First-principles data

3C-SiC in F-43m, Ga on C's site | DD-RSH-CAM | distance from the Ga atom to its nearest neighbour, Si (charge 0) 2.16 Å | displacement of the Ga atom from the lattice site (charge 0) 0.07 Å | distance from the Ga atom to its nearest neighbour, Si (charge -1) 2.16 Å | displacement of the Ga atom from the lattice site (charge -1) 0.00 Å
h-BN in P6_3/mmc, #194, N vacancy paired with H at an interstitial site, at the measured lattice, charge +1, spin 1/2, about Cs symmetry, nucleus: B with 2 N at 1.39 to 1.40 Å, with the most spin, mean of 2 alike | PBEsol on HSE06 geometries (remark: this charge is never the stable one) | isotropic ¹¹B hyperfine coupling a 144 MHz | axial ¹¹B hyperfine coupling b (A∥ = a + 2b) 16.5 MHz | quadrupole coupling eQVzz/h of ¹¹B -3.85 MHz | net spin on the atom (in its Voronoi cell) 0.289 electrons
aluminum incorporated at one Si lattice site 5.1 Å beneath the PtSi(011) surface (Si-terminated), unit cell with b < a < c | BEEF-vdW on rescaled rev-vdW-DF2 geometries (remark: the same calculation in rev-vdW-DF2 missed its lab check on pure metals) | substitution energy (Al taken from solid Al, Si returned to solid Si) -0.82 eV
glassy InGaZnO4, H atom (of a hydroxyl; nearest O at 0.995 and 1.73 Å; its O has Ga at 1.87 Å (which has 5 O), In at 2.10 Å (6 O)) at interstitial H (charge +1; as a hydroxyl; nearest metals Ga at 2.3 Å, In at 2.6 Å, Ga at 2.6 Å, Zn at 2.7 Å and Ga at 2.9 Å) | LAK on r²SCAN geometries (remark: such values missed their lab check, which had only other elements; a learned potential made the glass) | quadrupole coupling C_Q of ²H 0.201 MHz | field-gradient asymmetry η 0.12
MeNH2 adsorbed on fluorinated monoclinic HfO2(-111), with 18.3 F per nm², coverage 0.76 per nm², intact | r²SCAN+rVV10 (remark: the surface is metastable, as it has a lower form; a bond of the surface opens) | deformation energy of the surface 0.67 eV | deformation energy of the adsorbate 0.03 eV | interaction energy of the deformed adsorbate and surface -2.35 eV | nonlocal dispersion term of the adsorption energy -0.28 eV
wurtzite Al0.75Sc0.25N with Y on 2.08% of the cation sites, stress-free, one quasi-random Al35Sc12YN48 cell, single domain | PBEsol (remark: the same calculation in r2SCAN+rVV10 missed its lab check) | piezoelectric constant d33 18.7 pm/V | piezoelectric constant d31 -7.0 pm/V | piezoelectric constant d15 -3.2 pm/V | piezoelectric constant d33,f of a clamped film (along c) 10.64 pm/V
CCHCHCHC* → CHCHCHC* + C* on Ru(0001) | r²SCAN+rVV10//rev-vdW-DF2 (remark: not checked against measurements) | reaction energy (each species adsorbed separately) 0.22 eV
one K atom on suspended single-layer 1H-MoSe2 with one O substituting for Se on the upper side, in its adsorbed configuration, reached from the upper face | r²SCAN+rVV10 (remark: the spin state depends on the k-mesh) | Hirshfeld moment of K 0.00 μB | net spin moment 1 μB
pair of neutral N and O atoms in vacuum, lowest electronic state identified | scalar-relativistic r²SCAN | highest occupied orbital energy (0.25 Å apart) -5.09 eV | highest occupied orbital energy (0.3 Å apart) -4.62 eV | highest occupied orbital energy (0.35 Å apart) -2.88 eV | highest occupied orbital energy (0.4 Å apart) -2.54 eV | highest occupied orbital energy (0.45 Å apart) -2.45 eV | highest occupied orbital energy (0.5 Å apart) -2.39 eV
orthorhombic TiSi2 in Fddd, #70, unsupported 0.64-nm-thick nanosheet with (001) faces, made, axes a, b, c in increasing length, film of 3 atomic layers with an ordered Cl adsorbate layer of 5.1 atoms per nm² on top, conduction along [100] at 300 K | RPBE on rescaled r²SCAN geometries (remark: not checked against measurements) | ballistic conductance per width (Fermi level shifted by -0.2 eV) 3.11 G₀/nm | ballistic conductance per width (Fermi level shifted by -0.1 eV) 3.74 G₀/nm | ballistic conductance per width (Fermi level shifted by +0.1 eV) 5.05 G₀/nm | ballistic conductance per width (Fermi level shifted by +0.2 eV) 5.41 G₀/nm
3-atom Sb cluster on TiN(111) terminated by a complete NH layer at the positions of the next N layer, most stable structure located, not reacted with the substrate | r²SCAN+rVV10 (remark: this method missed its lab check; an idealized termination) | binding energy per atom against isolated adatoms (positive if bound) 1.72 eV | energy to detach one atom as an isolated adatom 2.45 eV | binding energy per atom against free atoms (positive if bound) 2.09 eV
Co substituting for Cu at the (211) twin boundary in θ-CuAl2, solute coverage of 2.71 nm⁻² | r2SCAN (remark: may include another fault beside the boundary) | shortest Co-Al distance 2.38 Å | shortest Co-Cu distance 2.45 Å | expansion normal to the boundary, relative to the clean one -0.08 Å
the gas-phase dissociative ionization e⁻ + Ir(CO)(CNMe) → Ir(CNMe) + CO⁺ + 2 e⁻, CNMe: methyl isocyanide | CCSD(T)//ωB97X-D3(BJ) (remark: not checked against measurements) | thermochemical threshold energy at 0 K 16.21 eV
amorphous InGaZnO_x (In/Ga/Zn molar ratio 2/1/1), O atom (bonded to 2 In and 1 Zn at 1.94 to 2.09 Å), pristine structure from quench run 5 | r2SCAN (remark: such values missed their lab check; a learned potential made the glass) | quadrupole coupling C_Q of ¹⁷O 4.52 MHz | field-gradient asymmetry η 0.30
polar Pca2₁ Hf0.5Zr0.5O2 containing La on 6.25% of cation sites together with compensating O-site vacancies on 1.56% of O sites, (111)-oriented film at -1% epitaxial strain, biaxial, one Hf15Zr15La2O63 special quasirandom structure, uniform switching through the Pbcm phase, oxygen ions passing through the cation planes | PBEsol (remark: not checked against measurements) | switching barrier 133.9 meV per formula unit | energy of the reversed state relative to the start, with the dopants left in place 8.3 meV per formula unit | spontaneous polarization (half the charge switched along c) 64.7 μC/cm²
clean GaAs(110) surface, C atom (bonded to 3 H and O) of intact adsorbed MeOH, coverage 0.74 × 10¹⁴ cm⁻² | r²SCAN ΔSCF on r²SCAN+rVV10 geometries (remark: its lab check passed, but had no case like this; less sure, as electrons probably drifted into a level that the hole pulls down) | core-level C 1s binding energy (from the vacuum level of the adsorbate-free surface, calibrated to one measured line) 291.97 eV
clean Cu(100), ordered monolayer of the carboxylic acid C5H10O2 (R-COOH → RCOO* + ½ H2, R = butyl), 3.94 × 10¹⁴ molecules/cm², 1 per cell | optB88-vdW on rev-vdW-DF2 geometries (remark: not checked against measurements; noisy by about 0.05 eV) | work function of the uncoated surface 4.82 eV
RhCl(PF3)2 + SiH3 → Rh(PF3)2 + SiH3Cl (abstraction, gas phase) | PW6B95-D3(BJ)//ωB97X-D3(BJ) (remark: the same calculation in ωB97M-V missed its lab check on transition metals' reaction enthalpies) | reaction enthalpy at 298 K -104.1 kJ/mol
Al(CH3CH(CH2)CH3)Cp adsorbed on Al-terminated Al3Ta(110) | r²SCAN+rVV10//rev-vdW-DF2 (remark: the same calculation in rev-vdW-DF2 missed its lab check) | formation energy (against Al(s), CH4(g) and H2(g)) 8.24 eV
[SnCl3(OH)(H2O)2](aq), oct., spin mult. 1 | ωB97M-V/SMD//B3LYP-D4 with no outer waters | lowest Wiberg bond order from Sn to Cl 0.68 | highest Wiberg bond order from Sn to Cl 0.69 | Wiberg bond order from Sn to hydroxide 0.61 | Wiberg bond order from Sn to water 0.28
alpha-Al2O3 in R-3c, Cu on Al's site, charge -2, atom: O with 3 Al at 1.78 to 1.87 Å and 1 Cu at 1.93 Å, 1.9 Å from the defect | r2SCAN | Bader charge of O (ground state) -1.61 e | change in the Bader charge of O (from the perfect crystal) 0.07 e
cubic TiC in Fm-3m, #225, B bound to the Ti vacancy, B coordinated to 4 C, host C in off-lattice positions | r2SCAN | shortest B-C distance 1.61 Å | distance of B from the nearest ideal Ti site (a vacated one) 0.81 Å | distance of B from the nearest vacated C site 2.7 Å
single antimony atom on the clean, distorted (100) face of cubic TaN, unreacted with the surface | r²SCAN+rVV10 (remark: this method missed its lab check; the slab's magnetism may be an artefact; a soft, vacancy-free slab, unlike the real crystal) | binding energy against the free atom (positive if bound) 2.95 eV
amorphous InGaZnO_x (In/Ga/Zn molar ratio 5/1/6), O atom (bonded to 2 Ga and 1 Zn; 3.35 Å from the defect) at an O vacancy (charge 0; the missing O was bonded to 2 In, 1 Ga and 1 Zn; nearest metals Ga at 1.6 Å, In at 1.8 Å, Zn at 2.3 Å, In at 2.7 Å and In at 3.5 Å) | HSE06 on r²SCAN geometries (remark: such values missed their lab check; a learned potential made the glass) | quadrupole coupling C_Q of ¹⁷O 5.03 MHz